DFT results

WC run on barium rhodium germanide BaRh2Ge2 in I4/mmm, tetragonal finished: density of states within about 0.2 eV of the Fermi level = 0.289 states/eV per atom
HSE06 run on intermetallic YScAg4 in Cmmm, orthorhombic finished: density of states within about 0.2 eV of the Fermi level = 0.333 states/eV per atom
SOGGA11 run on calcium ruthenium copper silicide CaRuCuSi2 in I-4m2, tetragonal finished: volume = 17.3 Å³/atom
LDA run on lanthanum platinum germanide LaPtGe in P63/mmc, hexagonal finished: density of states within about 0.2 eV of the Fermi level = 0.947 states/eV per atom
PBEsol run on intermetallic CoPt2NiAl4 in Cmmm, orthorhombic finished: bulk modulus = 192 GPa
PBEsol+SOC run on CuSiS3 in C2/m, monoclinic finished: magnetic moment = 0.08 μB/atom
PET-MAD-S 1.6 (machine-learned potential) run on intermetallic ZrV3 in Fm-3m, cubic finished: longitudinal speed of sound in a polycrystal = 4.536 km/s, transverse speed of sound in a polycrystal = 1.325 km/s, elastic Debye temperature = 180.2 K
PBEsol run on intermetallic CoCu4In in F-43m, cubic (remark: not the ground state) finished: elastic constant C44 = 60.16 GPa, largest spin moment on one atom = 1.115 μB, Poisson's ratio (Hill average) = 0.347, longitudinal speed of sound in a polycrystal = 4.801 km/s, transverse speed of sound in a polycrystal = 2.322 km/s, elastic Debye temperature = 332.2 K
PBEsol run on barium aluminum tin oxide BaAl2SnO6 in R-3, rhombohedral finished: elastic Debye temperature = 461.9 K
r²SCAN run on AgCuBr6 in P312 (remark: doubtful) finished: density = 5.283 g/cm³
r²SCAN run on intermetallic BaLaPt2Bi2 in P-3m1, trigonal, constrained to the BaLaNi2Bi2 lattice finished: mean distance to the nearest neighbour = 2.882 Å, mean distance from the Pt site to its 3 nearest neighbours = 2.657 Å
PBEsol+D3(BJ) run on lead chloride PbCl4 in I-42m, tetragonal, P = 6 GPa finished: computed band gap = 0.80 eV
WC run on Mo2WAl9 in Fmmm finished: volume = 15.0 Å³/atom
r²SCAN run on ordered Ga0.5Al0.5As0.5Sb0.5 in Pmm2, orthorhombic, under biaxial strain of -0.8% in the (001) plane finished: longest distance from Sb to its first shell of neighbours = 2.630 Å, strain normal to the (001) plane = 0.698 %
optB88-vdW run on Sn3SSeTe in Cm, monoclinic finished: volume = 30.5 Å³/atom
r²SCAN+D3(BJ) run on sodium lithium actinium phosphide NaLi2AcP2 in P-3m1, trigonal finished: hole mass (harmonic mean over directions) = 0.466 m_e
r²SCAN run on monoclinic WP2, under biaxial strain of -3% in the (100) plane finished: lowest optical phonon at the zone centre (negative if imaginary) = 139.2 cm⁻¹
r²SCAN run on MgPb3Ga4O10 in P1 finished: computed band gap = 3.28 eV
HSE06 run on ordered Zr0.5Ti1.5Ge in I4mm, tetragonal finished: computed band gap = 0.00 eV
vdW-DF3-opt1 run on gallium arsenide GaAs in P63/mmc, hexagonal, constrained to the AlAs lattice finished: density of states within about 0.2 eV of the Fermi level = 0.412 states/eV per atom, mean Fermi velocity = 7.975 10⁵ m/s
PET-MAD-S 1.6 (machine-learned potential) run on double perovskite Ba2ScTaO6 in Fm-3m, cubic finished: volume = 14.0 Å³/atom
r²SCAN run on Ga3AlP2As2 in Fmm2, +3.6% shear strain between [010] and [001] finished: computed band gap = 1.36 eV
HISS run on MgAl2O4 spinel, under uniaxial strain of +2% in the [110] direction finished: computed smallest direct gap = 8.191 eV
PBEsol run on La2Mn2O3Te2 in I4/mmm, tetragonal, under biaxial strain of -1.6% in the (100) plane (remark: without LO-TO splitting) finished: highest zone-center phonon = 428 cm-1